First-principles data

cubic Y2O3, Si-on-Y substitution (Si_Y), 6-fold O-coordinated Y site, mean distance 2.28 Å, total magnetic moment 1 μB for q = 0 and 0 μB for q = -1, metastable configuration for q = 0 by HISS (remark: it has rearranged away from the named sites; one charge is never the lowest (negative U); such values missed their lab check) → Eem for electron capture at q = 0 (vertical, if radiative) 0.40 eV, vertical excitation energy from the defect level to the CBM, initial charge state -1 3.53 eV
second intermediate in the aqueous cleavage of the Hf-O bond of Hf(OSiH3)2(OH)-OSiH3 (a cluster model of a silicate of Hf) by H2O2 (keeping its O-O bond), 3 further explicit waters, etchant at 1 mol/L, a path on which the metal first binds the new group; at this point: with the bond whole and a new group other than water on the metal by B3LYP-D4/C-PCM → distance between the central Hf and the leaving O 2.324 Å
GaP (F-43m), recoiling P atom, bonded to 4 Ga, 144-atom cell at 0 K, kicked along [0.32 -0.48 1], 26° from pointing at a bonded neighbour, on a line that passes 1.0 Å from the Ga atom 2.1 Å ahead, one trajectory after a recoil of 39.1 eV by RPBE on r²SCAN geometries (remark: not checked against measurements) → stored defect energy after relaxation 4.82 eV
amorphous ternary oxide containing indium and zinc in a mole ratio of 1 to 1, O atom (bonded to 1 In and 3 Zn at 1.92 to 2.22 Å), defect-free, melt-quenched sample 7 by LAK on r²SCAN geometries (remark: such values missed their lab check; a learned potential made the glass) → nuclear quadrupole coupling constant C_Q of ¹⁷O -3.32 MHz
bare WC(0001), ending in W, ordered monolayer of the thiol C12H26S (R-SH → RS* + ½ H2, R = dodecyl) by BEEF-vdW on rev-vdW-DF2 geometries (remark: this kind of calculation missed its lab check) → surface coverage that minimizes the energy per molecule (out of 3.9, 4.55 and 5.47) 3.90 molecules/nm²
gas-phase reaction Hf(CH3O)3(OH) + H2O → Hf(CH3O)2(OH)2 + CH3OH by ωB97M-V//ωB97X-D3(BJ) (remark: this method missed its lab check on activation energies; the saddle lies below the separated products) → activation enthalpy at 298 K relative to the separated reactants on the singlet surface -14.9 kJ mol⁻¹
α-quartz SiO2(0001) bearing 9.7 geminal silanols/nm² in which 9.7 OH/nm² were exchanged for Cl, recoil ejection of SiCl3 from the surface, recoil: 15.58 eV to whole SiCl3, direction: outward normal, surface attachment: 1 Si-O bond, depth of group's Si below highest atom: 1.94 Å, cell: 1.44 nm², temperature: 0 K, one trajectory by r²SCAN molecular dynamics → backward pull on the SiCl3 unit 12.5 fs into the trajectory 4.66 eV/Å, backward pull on the SiCl3 unit 24.04 fs into the trajectory 5.88 eV/Å, backward pull on the SiCl3 unit 36.37 fs into the trajectory 6.35 eV/Å, backward pull on the SiCl3 unit 52.99 fs into the trajectory 5.65 eV/Å, backward pull on the SiCl3 unit 72.79 fs into the trajectory 5.35 eV/Å, backward pull on the SiCl3 unit 111.79 fs into the trajectory 4.11 eV/Å
a-Al2O3 (7.2 OH/nm²), O atom (bonded to C and Hf; O-C 1.40 Å, O-Hf 1.93 Å) of intact adsorbed Hf(OiPr)4, coverage = 0.45/nm2 by PBEsol ΔSCF on r²SCAN+rVV10 geometries (remark: its lab check passed, but had no case like this; one small patch, and a learned potential made the glass; the surface is metastable, as it has a lower form) → O 1s binding energy (referenced to the vacuum level of the adsorbate-free surface, calibrated to one measured line) 536.00 eV, binding energy offset of the oxygen 1s photoemission peak from the substrate's own peak -0.04 eV
rhodium silicide RhSi (Pnma), dissolved Cu, rich limits from the elemental reference phases or the onset of spontaneous vacancy formation, neglecting secondary compound phases by optB86b-vdW on r²SCAN geometries (remark: the same calculation in r2SCAN missed its lab check) → equilibrium activation energy for diffusion by the Si vacancy mechanism, relative to its most stable site (Rh-rich limit) 1.83 eV, Q (V_Si mechanism, equilibrium, Si-rich, from the most stable site) 5.81 eV
amorphous In-Ga-Zn oxide (In:Ga:Zn = 2:3:1), In atom (with a share of the trapped electrons; neighbours O at 2.09, 2.24 and 2.26 Å; nearest metal Zn at 2.54 Å; 1.81 Å from the defect) at an O vacancy (charge 0; the missing O was bonded to 2 In, 1 Ga and 1 Zn; nearest metals Zn at 1.4 Å, In at 1.8 Å, In at 2.3 Å, Ga at 2.7 Å and Ga at 3.8 Å) by r²SCAN ΔSCF (remark: not checked against measurements; a learned potential made the glass) → In 3d binding energy relative to the average for indium in the defect-free film -0.38 eV
wurtzite AlN (P63mc), Si on Al's site next to Ti on Al's site, charge +1, spin 1/2, about C1 symmetry, nucleus: Al with 4 N at 1.88 to 1.89 Å, 3.13 Å from the atom with the most spin by DD-PBE0 on HSE06 geometries → ²⁷Al quadrupolar coupling constant -1.78 MHz, net spin within the atom's Voronoi cell 0.004 electrons
surface reaction HCHO_ads → CH2_ads + O_ads on Ru(0001) with 2.9 × 10¹⁴ cm⁻² of preadsorbed CH2CHCH2, 1.02 nm² surface supercell by rev-vdW-DF2 (remark: this method missed its lab check on clean surfaces' barriers) → Ea from the adsorbed reactant 0.93 eV, reverse reaction barrier with respect to separately adsorbed products 1.93 eV, ΔETS relative to the clean surface (gas-phase reference for both) 0.00 eV
hexagonal 2H-WS2 (P63/mmc) with S sites 1% occupied by Sb (3.7×10²⁰ dopants/cm³), ordered uncharged dopants in a bulk layered crystal, r2SCAN+rVV10-optimized lattice of the undoped material, spin-orbit effects ignored by LAK on r²SCAN+rVV10 geometries (remark: the same calculation in HSE06 missed its lab check) → calculated band-gap change ΔEg for jellium hole doping of the pure host to the same carrier concentration 0.002 eV, Drude effective mass of the pure host with as many valence-band holes on a homogeneous negative background 0.693 mₑ, unscreened free-carrier plasma energy of the dopant-free host under p-type jellium doping to the same carrier concentration 0.856 eV
Si2N2O (Cmc21), B on Si's site next to F on O's site, charge -1, spin 1/2, about C1 symmetry, nucleus: Si with 1 F at 1.69 Å and 3 N at 1.79 to 1.91 Å, with the most spin by DD-PBE0 on HSE06 geometries (remark: this charge is never the stable one; the isotropic part lacks core polarization) → isotropic hyperfine interaction with the ²⁹Si nucleus -1027 MHz, anisotropic ²⁹Si hyperfine constant b (A∥ = a + 2b) -45.4 MHz
Ga2O3 with an amorphous structure, Ga atom (bonded to 5 O; 2.81 Å from the defect) at an O vacancy holding one H (charge -1; as H on metal; the missing O was bonded to 3 Ga; nearest metals Ga at 1.4 Å, Ga at 1.7 Å, Ga at 2.1 Å, Ga at 3.1 Å and Ga at 3.5 Å) by LAK on r²SCAN geometries (remark: such values missed their lab check; a learned potential made the glass; metals trap two of the electrons) → ⁷¹Ga quadrupolar coupling constant C_Q 20.3 MHz
Si(111) slab bearing a single chemisorbed OH on every top-layer atom, loss peak (mostly the O-H stretch of OH bonded to Si) in the infrared difference spectrum (after less before, reacting groups only, field normal to the surface, 20 cm-1 line width) of the step O-H* + HfCl4 → O-HfCl3* + HCl, 1.2 nm² supercell by r²SCAN+rVV10 (remark: an idealized termination; the product may have lower forms) → ω_harm 3766 cm⁻¹
amorphous Ga-Zn oxide (Ga:Zn = 5:1), Ga atom (with a share of the trapped electrons; neighbours O at 1.85, 1.89 and 2.01 Å; nearest metal Ga at 2.41 Å; 2.44 Å from the defect) at interstitial H (charge -1; as a hydroxyl; nearest metals Ga at 2.4 Å, Ga at 2.5 Å, Ga at 2.6 Å, Ga at 3.1 Å and Ga at 3.2 Å) by r²SCAN (remark: such values missed their lab check; a learned potential made the glass; metals trap two of the electrons; includes a lasting rearrangement of the glass) → ⁷¹Ga quadrupolar coupling constant C_Q -32.2 MHz, quadrupolar asymmetry parameter ηQ 0.79
reaction Ni(tmeda)Cl2(g) + 4/21 O3(g) → Ni(s) + 6/7 tmeda(g) + 2/7 HCN(g) + 4/7 CO(g) + 2 HCl(g), tmeda: tetramethylethylenediamine by rev-vdW-DF2 (remark: this method missed its lab check, putting depositions too far uphill) → reaction energy (electronic) 0.68 eV, Gibbs free energy change at 200 °C for gaseous reactants and products each at 1 bar -1.60 eV, Gibbs free energy change at 300 °C for gaseous reactants and products each at 1 bar -2.00 eV, Gibbs free energy change at 400 °C for gaseous reactants and products each at 1 bar -2.40 eV
reaction Ru(dmbd)(CO)3* → Ru(CH3C(CH2)C(CH2)CH2)(CO)3* + H* on Al-terminated RuAl(100) precovered with 22.3 Ru per nm², 1.61 nm² cell, dmbd: 2,3-dimethylbutadiene by harmonic transition-state theory on r²SCAN+rVV10//rev-vdW-DF2 (remark: the same calculation in rev-vdW-DF2 missed its lab check on clean surfaces' barriers; may include the slab's own magnetism; an adsorbed state may be short-lived; it may split as it lands; the search may have missed a lower arrangement of the layer; may be too fast, as any rise to the separated fragments isn't counted) → log10 k_fwd (s⁻¹) at 200 °C 10.9, log10 k_fwd (s⁻¹) at 300 °C 11.3, log10 k_fwd (s⁻¹) at 400 °C 11.6
planar-constrained hexagonal h-Al0.75Sc0.25N with 8.33% of the cations replaced by Mg and 8.33% by Zr, zero external stress, random alloy modelled by one Al28Sc12Zr4Mg4N48 SQS by r²SCAN (remark: not checked against measurements) → relative energy with respect to the wurtzite phase 61.1 meV per formula unit
amorphous In-Ga-Zn oxide (In:Ga:Zn = 1:3:2), O atom (bonded to 1 Ga and 3 Zn; 3.65 Å from the defect) at an O vacancy (charge 0; the missing O was bonded to 2 Ga and 1 Zn; nearest metals Ga at 1.5 Å, Ga at 1.6 Å, Zn at 1.9 Å, Ga at 3.5 Å and Zn at 3.5 Å) by HSE06 on r²SCAN geometries (remark: such values missed their lab check; a learned potential made the glass) → nuclear quadrupole coupling constant C_Q of ¹⁷O 4.13 MHz
reaction Ti(CH3NCH2)(N(CH3)2)2(Cp)* → Ti(N(CH3)2)2(Cp)* + CH3NCH2* on Si/Ti-terminated C54-TiSi2(131) (axes a < b < c) by r²SCAN+rVV10//rev-vdW-DF2 (remark: this method puts whole depositions too far uphill; a bond is so stretched that an adsorbate may be little more than its pieces) → reaction energy with each species adsorbed separately -1.89 eV
an O vacancy near the interface of amorphous ZrO2 on amorphous Al2O3, 1.8 Å into the amorphous ZrO2 from interface 1, total charge 0, reaction: the O vacancy + H2 → 2 H on its cations by r²SCAN+rVV10 (remark: one path at one site in one model; not checked against measurements) → energy of the final state with respect to the neutral site plus free H2 -0.99 eV
shorted FeCAP made of (001)-oriented Pca21 Hf0.5Zr0.5O2 and W(110) electrodes, 8 cation planes, ordered alloy, bcc W strained to the film, abrupt single-domain model, polarization relative to cubic fluorite, pointing from bottom to top, one extra H atom between cation planes 4 and 5 from the bottom, one per 79 Å², neutral cell by RPBE on r²SCAN+rVV10 geometries (remark: not checked against measurements) → formation energy of the added H, relative to H2 at 0 K, uncorrected 1.31 eV